Computed values

PBE gives monoclinic Hf3Zr3Ge2O16 (space group C2) a mean Ge-site bond distance (CN = 4) of 1.807 Å.
PBE predicts that monoclinic ZnIn4GeN6 (space group Cm) has a mean Ge-site bond distance (CN = 4) of 1.904 Å.